Computed values

At the ωB97M-V/SMD//B3LYP-D4 level, Ge–Si bond cleavage in Ge(GeH₃)(SiH₃)(OH)-SiH₃ (a cluster model of SiGe) by HF₂⁻ in aqueous solution (direct mechanism with no adduct intermediate, 3 additional explicit waters, etchant concentration 1 mol/L) (remark: this method missed its lab check; no saddle was found, so a constrained structure stands in for it) shows a ΔG‡ of the first step (concerted Ge–F formation and Ge–Si cleavage) measured from the separated reactants at 25 °C of 142.7 kJ/mol.
According to DLPNO-CCSD(T)/CBS//B3LYP-D4 plus ωB97M-V/SMD solvation, aqueous-phase Si–H scission of SiF₃-H by the OH⁻ ion (3 additional explicit H₂O, etchant at 1 mol L⁻¹, associative reaction path) (remark: this method missed its lab check; no saddle was found, so a constrained structure stands in for it) has a Gibbs energy of activation for TS1 measured from the separated reactants (Si-O formation and H transfer, 25 °C) of 34.2 kJ/mol.
At the DLPNO-CCSD(T)/CBS//B3LYP-D4 plus ωB97M-V/SMD solvation level, the aqueous cleavage of the Si-O bond of SiF3-OB(OH)2 (a cluster model of borosilicate glass) by F⁻ (3 further explicit waters, etchant at 1 mol/L, associative path) (remark: this method missed its lab check; no saddle was found, so a constrained structure stands in for it) shows a ΔG_TS1 relative to the sum of the isolated reactants (Si–F bond making, T = 25 °C) of 24.3 kJ/mol.
At the ωB97M-V/C-PCM//B3LYP-D4 level, the aqueous cleavage of the Si-C bond of SiF3-CH3 (a cluster model of a low-k organosilicate) by acid hydrolysis with H3O⁺ (1 further explicit water, etchant at 1 mol/L, associative path) (remark: this method missed its lab check; no saddle was found, so a constrained structure stands in for it; in ωB97M-V/SMD it lies below a neighboring minimum, so is no barrier from that side; with so few waters the separated reactants lie too high, so the etchant seems too reactive) shows a ΔG_TS1 relative to the sum of the isolated reactants (Si–O bond making, T = 25 °C) of 83.6 kJ/mol.
According to LC-ωPBE-D3(BJ)/SMD//B3LYP-D4, aq. HO₂⁻ oxidation of SiHF₂-SiH₃ (Si-Si bond, Si cluster model) (1 M etchant, +3 explicit H2O, multi-step oxidation) (remark: this method missed its lab check; no saddle was found, so a constrained structure stands in for it; in ωB97M-V/SMD it lies below a neighboring minimum, so is no barrier from that side) has a ΔG_TS1 relative to the sum of the isolated reactants (Si–O bond making, T = 25 °C) of 15.7 kJ/mol.
According to LC-ωPBE-D3(BJ)/SMD//B3LYP-D4, the aqueous oxidation of the Si-Si bond of SiH-Si under the dimer of a nine-atom cage cut from Si(100) and capped with H (a cluster model of silicon) by H2O2 (1 M etchant, +3 explicit H2O, multi-step oxidation) (remark: this method missed its lab check; in ωB97M-V/SMD it lies below a neighboring minimum, so is no barrier from that side) has a relative Gibbs free energy of TS1 (Si-O bond forming and 2 H transfers, 25 °C, separated reactants set to zero) of 101.4 kJ/mol.
According to LC-ωPBE-D3(BJ)/SMD//B3LYP-D4, the breaking of the silicon-silicon bond in Si(SiH₃)F₂-SiH₃ (a molecular model of silicon) by H₃PO₄ under aqueous conditions (3 additional explicit H₂O, etchant at 1 mol L⁻¹, associative reaction path) (remark: this method missed its lab check; in ωB97M-V/SMD it lies below a neighboring minimum, so is no barrier from that side; the vibrations don't confirm a saddle) has a ΔG_TS1 relative to the sum of the isolated reactants (Si–O bond making, T = 25 °C) of 16.6 kJ/mol.
According to ωB97M-V/C-PCM//B3LYP-D4, oxidative attack by H₂O₂ on the Si–H bond of SiH₂F-H in water (1 M etchant, +3 explicit H2O, multi-step oxidation) (remark: this method missed its lab check; no saddle was found, so a constrained structure stands in for it; in ωB97M-V/SMD it lies below a neighboring minimum, so is no barrier from that side) has a ΔG_TS1 relative to the sum of the isolated reactants (Si–O bond making, T = 25 °C) of 21.0 kJ/mol.